Simulation summary

Q: What does r2SCAN meta-GGA give for an O atom (bonded to 1 In and 2 Ga; 3.58 Å from the defect) at interstitial H (charge -1; as a hydroxyl; nearest metals In at 2.5 Å, In at 2.7 Å, Zn at 2.7 Å, In at 2.7 Å and In at 2.9 Å) in low-density amorphous structure of InGaZnO₄ at 5.53 grams per cubic centimetre (remark: such values missed their lab check; a learned potential made the glass; metals trap two of the electrons, and in HSE06 such forms are almost never as stable as charge +1; includes a lasting rearrangement of the glass)?
A: The ¹⁷O quadrupolar coupling constant C_Q is 5.34 MHz and the EFG tensor asymmetry is 0.41.